DFT results

hybrid DFT (HSE06) gives H_i near the a-Al₂O₃/a-InGaZn₄O₇ interface (distance to interface 1 = 3.9 Å, in a-Al₂O₃, CN(O) = 1 at q = +1, CN(Al) = 2 at q = -1) (remark: one site in one model; this method missed its lab check) a Fermi contact coupling of 1H at the atom carrying the most spin, charge state 0 of 804.9 MHz.